Rh5W(010) slab (Amm2, no. 38), 8.2 Å thick by DFT-PBEsol → surface energy 3.1 J/m²
rock-salt ZnO (Fm-3m), (110) surface, 4.5 Å film by rigid-ion Morse (force field) → surface energy 2.0 J/m²
antipolar orthorhombic zirconium(IV) oxide(010) slab, 10.0 Å thick by hybrid DFT (HSE06) → surface energy 1.8 J/m²; vs experiment: ZrO2 (monoclinic, P21/c): mean surface energy = 3.4 J/m² (surface enthalpy, anhydrous surface, averaged over facets, calorimetry on nanoparticles)
CoTa4P(101) slab (P4/mcc, no. 124), 7.7 Å thick by DFT (r2SCAN) → surface energy 2.7 J/m²
AlHf2Si2(100) slab (Immm, no. 71), 9.6 Å thick by DFT (r2SCAN) → surface energy 1.8 J/m²
SnIrLa(10-10) slab (P-62m, no. 189), 12.9 Å thick by DFT-PBEsol → surface energy 1.2 J/m²
BiCoTlCl6(11-20) slab (P312, no. 149), 13.4 Å thick by PET-OMat-S (machine-learned potential) → surface energy 0.1 J/m²
zinc germanium dinitride(110) slab (I-42d, no. 122), 8.0 Å thick by DFT (r2SCAN) → surface energy 2.0 J/m²
CuRuMo2(110) slab (P4mm, no. 99), 6.7 Å thick by HISS (remark: doubtful: it includes the strain energy of another functional's geometry) → surface energy 2.6 J/m²
ScAsTe(010) slab (Pnma, no. 62), 9.7 Å thick by DFT (LDA) (remark: doubtful: it includes the strain energy of another functional's geometry) → surface energy 1.2 J/m²
Hf4AuZnN2 (P-6m2), (11-20) surface, 4.8 Å film by r²SCAN+SOC (remark: doubtful: it includes the strain energy of another functional's geometry) → surface energy 2.0 J/m²
ZrCoNiSn (F-43m), (110) surface, 8.8 Å film by hybrid DFT (HSE06) (remark: doubtful: it includes the strain energy of another functional's geometry) → surface energy 1.5 J/m²